Within PBEsol, HgGaAlS3Se [P1] is found to have a volume of 22.9 A^3/atom. Within sX-LDA, a (11-20)-oriented surface of Mg3N2 [R-3c] (10.8 Å slab) is found to have an electron affinity of 2.38 eV. Within vdW-DF, substitutional oxygen on the fluorine site (OF) (site 4 of 6) in MgBi2F12 [P-1] (sublattice concentration 1/24) is found to have a net spin magnetisation per cell of 1 μ_B and a maximum spin magnetic moment on a single atom of 0.957 μ_B. Within HSE06, a neutral titanium antisite on the tantalum site (TiTa) in Ti5TaSb2 [P-4m2] (32-atom supercell, referenced to the pure elements) (remark: doubtful: it includes the strain energy of another functional's geometry) is found to have an energy of formation of -0.29 eV.